DFT results

[RPBE] hcp Ru [P63/mmc], Ir on Ru's site (remark: the same calculation in PBEsol missed its lab check): V_rel = 0.6 Å³, dE_f/dε for biaxial strain in the (001) plane, tension positive = -14 meV/%, strain coefficient of the formation energy for uniaxial stress along [100], tension positive = -5 meV/%
[ωB97M-V//ωB97X-D3(BJ)] the gas-phase dissociative ionization e⁻ + MgS → Mg⁺ + S + 2 e⁻ (remark: not checked against measurements): 0 K thermochemical limit for the reaction = 9.66 eV
[ωB97M-V//r²SCAN+rVV10] m-ZrO2(-111) fluorinated to 18.0 F per nm², reaction Zr* + 4 F* + CO(g) → Zr vacancy + ZrF4(CO)(g) at a top Zr atom (originally bonded to already come out onto the surface, 6.4 Å from its site, and has 6 F), on a reconstructed surface, cell area 1.33 nm² (remark: not checked against measurements; the surface has many rebuilt forms, and lower ones may exist; the surface is metastable, as it has a lower form): overall ΔE per removed atom = 2.24 eV
[r²SCAN+rVV10] polar orthorhombic (Pca21) HfO2 with Al on 3.12% of the cation sites and Ta on 3.12% of the cation sites, stress-free, one quasi-random Hf30AlTaO64 cell: effective coordination number (ECN) of O = 3.4, mean bond length around O = 2.119 angstrom
[transition-state theory on ωB97M-V//r²SCAN+rVV10] a-HfO2 with a surface OH coverage of 6.7 per nm², reaction [C6H5N]H* + Hf(NEtMe)4 → [C6H5N]Hf(NEtMe)3* + HNEtMe (Hf(NEtMe)4 = tetrakis(ethylmethylamido)hafnium) at a full inhibitor layer of aniline (bound by aniline + OH* → C6H6N* + H2O; 4.2 per nm²), surface cell area 1.19 nm², p = 10 Pa (remark: not checked against measurements; a higher saddle may lie on the way; an unconfirmed saddle; crowded by its periodic images; one patch of a glass that a learned potential made; with estimated vibrations): decadic logarithm of the rate coefficient in s⁻¹ for reaction out of the adsorbed state at 250 °C = -12.1
[HSE06 on r²SCAN geometries] amorphous InGaZnO4 quenched at 3 K/ps, Ga atom (bonded to 4 O at 1.80 to 1.90 Å) (the higher in coupling of 2 such), quenched sample no. 1, free of defects (remark: such values missed their lab check; a learned potential made the glass): quadrupole interaction constant C_Q of the ⁷¹Ga nucleus = 20.4 MHz
[rev-vdW-DF2] bond cleavage in adsorbed SiHI2 yielding SiHI* + I* on the Mo/Si termination of tetragonal MoSi2(110): length of the breaking Si-I bond in the transition state = 4.22 angstrom, modulus of the imaginary harmonic frequency of the transition structure on a rigid slab = 43 cm⁻¹, net Bader charge of the adsorbate at the transition state = -0.57 e, zero-point energy correction to the forward activation energy = -0.02 eV
[HSE06-D3(BJ)//r²SCAN+rVV10] methylated amorphous SiO2 (a model of SiOCH), with 2.8 Si-CH3 and 1.4 OH per nm², carrying the product of O-H* + Ru(C6H6)(chd) → O-Ru(C6H6)(chd·H)*, reaction Ru(C6H6)(chd·H)* + H2 → RuH(C6H6)(chd·H)* + H* (with that H on an atom that held the fragment), 1.45 nm² cell (remark: not checked against measurements; a lower path may exist; one patch of a glass that a learned potential made; the slab may have a lower form): barrier height measured from the adsorbed state = 1.29 eV, ETS relative to the separated reactants = 1.20 eV
[rev-vdW-DF2//r²SCAN+rVV10] β-Si3N4(0001) surface with OH and NH densities of 6.0 and 6.0 nm⁻², respectively, reaction O-H* + HfCp2Cl2 → O-Hf(C5H5)Cl2* + CpH (HfCp2Cl2 = dichlorobis(cyclopentadienyl)hafnium), simulation cell cross-section 1.50 nm² (remark: r2SCAN+rVV10 missed its lab check on barriers; the slab has a lower form): barrier height measured from the adsorbed state = 1.60 eV, ETS relative to the separated reactants = 0.95 eV
[scalar-relativistic MP2] isolated B⁰–F⁰ atom pair, CM-frame energies, classical scattering off the repulsive wall of the lowest electronic state found (remark: not checked against measurements): σm at 100 eV = 1.14 Å², σm at 300 eV = 0.619 Å², σm at 1000 eV = 0.218 Å², σm at 3000 eV = 0.0709 Å²
[DFT-r2SCAN] sinoite (Si2N2O), La in an interstitial position, at the energy minimum of the migration path (remark: not checked against measurements): Ω_rel for q = +3 with EF at the valence-band maximum = 6.8 Å³, relaxation volume at charge +3, Fermi level at the bottom of the conduction band = 38.7 Å³
[ωB97M-V//ωB97X-D3(BJ)] gas-phase DEA reaction SI2 + e⁻ → SI⁻ + I (remark: not checked against measurements): 0 K thermochemical limit for the reaction = -1.03 eV
[harmonic transition-state theory on RPBE//rev-vdW-DF2] surface dissociation step Al(CH3)3F* + * → Al(CH3)3* + F* on Al/Ir-terminated IrAl(110): decadic logarithm of the forward rate coefficient in s⁻¹ at 200 °C = -3.2, decadic logarithm of the forward rate coefficient in s⁻¹ at 300 °C = -0.3, decadic logarithm of the forward rate coefficient in s⁻¹ at 400 °C = 1.8
[RPBE//rev-vdW-DF2] the reaction W(C2H5)F3* → W(C2H5)F2* + F* on W(110) (remark: this method puts whole depositions too far uphill): ΔE_rxn (species adsorbed separately) = -0.20 eV
[DFT-r2SCAN] alpha-Al2O3 [R-3c, rhombohedral], substitutional Ir on the Al site (remark: this charge state isn't settled): closest iridium–oxygen distance, charge state 0 = 2.04 angstrom, Ir displacement from the ideal lattice site, charge state 0 = 0.07 angstrom, closest iridium–oxygen distance, charge state -1 = 2.05 angstrom, Ir displacement from the ideal lattice site, charge state -1 = 0.03 angstrom, closest iridium–oxygen distance, charge state -4 = 1.96 angstrom, Ir displacement from the ideal lattice site, charge state -4 = 1.03 angstrom
[DFT-r2SCAN] polar orthorhombic (Pca21) ZrO2 with Sr on 3.12% of the cation sites and W on 3.12% of the cation sites, at zero stress, single quasirandom Zr30SrWO64 supercell without domain walls, tensor axes: 1 long axis, 3 along P (P = 0 in fluorite) (remark: not checked against measurements): 33 component of the piezoelectric stress tensor e = -1.86 C/m2, 31 component of the piezoelectric stress tensor e = -2.89 C/m2, 32 component of the piezoelectric stress tensor e = -2.14 C/m2, 15 component of the piezoelectric stress tensor e = -0.41 C/m2, 24 component of the piezoelectric stress tensor e = 0.74 C/m2
[r²SCAN with a full core hole] amorphous multicomponent oxide with In, Ga and Zn cations in a mole ratio of 3:1:2, O atom (of a hydroxyl; neighbours Zn at 2.01 Å (which has 6 O), In at 2.18 Å (5 O), In at 2.36 Å (6 O); H at 0.967 Å; 0.97 Å from the defect) at interstitial H (charge +1; as a hydroxyl; nearest metals Zn at 2.4 Å, In at 2.5 Å, Ga at 2.6 Å, Ga at 2.9 Å and In at 2.9 Å), spectral broadening 1 eV, measured ZnO peak used as the energy calibration standard (remark: such values missed their lab check; a learned potential made the glass; includes a lasting rearrangement of the glass): O K-edge onset energy (σ = 0.25 Mb) = 533.30 eV, center of gravity of the O K-edge absorption from 528 to 548 eV = 539.26 eV, 1st peak energy in O K-XANES (of 2 peaks) = 534.7 eV, E_peak (O K-edge XAS, 2nd of 2 peaks) = 539.6 eV
[CCSD(T)//ωB97X-D3(BJ)] SO(OH)⁻ formation through loss of neutral OH in DEA to gaseous SO(OH)2, parent molecule: sulfurous acid (remark: not checked against measurements): 0 K thermochemical limit for the reaction = 2.08 eV
[rev-vdW-DF2] atomic H adsorbed on Rh(111) precovered with 7.6 H per nm², 1.57 nm² cell (remark: this method missed its lab check on clean surfaces; the clean surface's cell may differ in width): change in adsorption energy relative to the clean surface (positive = weaker binding) = 0.03 eV
[ωB97M-V//ωB97X-D3(BJ)] gas-phase dissociation MoO2EtCl⁺ → Mo(O)EtCl + O⁺ (remark: not checked against measurements; a ground state's spin is unsure): ΔE_diss(0 K) = 10.04 eV
[DFT-r2SCAN] amorphous In-Ga-O with In:Ga = 1:5, Ga atom (bonded to 5 O; 3.75 Å from the defect) at an O vacancy (charge +2; the missing O was bonded to 1 In and 3 Ga; nearest metals In at 2.0 Å, Ga at 2.2 Å, Ga at 2.4 Å, Ga at 2.8 Å and Ga at 3.3 Å) (remark: not checked against measurements; a learned potential made the glass; includes a lasting rearrangement of the glass; without the cell's charged background, about 0.2 eV higher per unit of positive charge; with the core hole its sign may differ): Ga 1s binding energy shift in the initial-state approximation, relative to the Ga mean in the pristine film = 0.47 eV, initial-state gallium 1s core-electron binding energy minus that of the same atom without the defect = 0.27 eV
[PBEsol + Landauer transport] fcc Cu Σ9 (221)[1-10] symmetrical tilt grain boundary containing H, interstitial occupancy, solute areal density of 1.3×10¹⁴ cm⁻² (remark: the same calculation in r2SCAN missed its lab check on pure metals' clean boundaries): excess specific resistance relative to the clean boundary = 0.016 fΩ m², resistance-area product = 0.261 fΩ m², average reflection probability R = 22.9 %, area-normalised Landauer conductance, G/A = 0.8783 ×10¹⁵ S/m²
[DFT-r2SCAN] W segregant at the coincidence interface between Mo(110) and β-Si3N4(0001), Γ = 1/1.05 atoms/nm², 15:2 interface supercell, twisted by 19.5°, Si3N4 lattice strained 3.6% and 1.5% (remark: not checked against measurements; an idealized interface, with no sites tried inside the Si3N4): minimum segregation energy over all sites, relative to a substitutional site in bulk Mo (negative if bound) = -0.02 eV
[r²SCAN on r²SCAN+rVV10 geometries] clean NiAl(110), S atom (bonded to 2 O, and to Ni of the surface) of intact adsorbed SO2, adsorption density 1.08 nm⁻²: ground-state Bader charge of S = 1.25 e, S Bader charge (core-hole state, incl. hole charge) = 0.81 e, change in adsorbate Bader electron population from the ground state to the core-hole state (overestimates electron transfer) = 0.80